Simulation summary

Ti₈N₇ in #212
functional: DFT-r2SCAN
incompressibility: 254 GPa

NaCl-type protactinium monocarbide
functional: r2SCAN+rVV10
incompressibility: 182 GPa

monoclinic wolframite scandium niobate
functional: DFT-r2SCAN
incompressibility: 180 GPa

Na14Cu7Ti5Sn2O28 in P2/m
functional: r2SCAN+U
incompressibility: 103 GPa

HfW2O8 in C2/c
functional: DFT-r2SCAN
incompressibility: 53 GPa
observed: HfW2O8 (α, P213): bulk modulus 69 GPa (298 K)

Sr₃Ti₃O₈ in #51
functional: DFT-r2SCAN
incompressibility: 149 GPa

rock salt scandium bismuthide in #225
functional: DFT-r2SCAN
incompressibility: 64 GPa

PtZrO₄ in #65
functional: DFT-r2SCAN
incompressibility: 235 GPa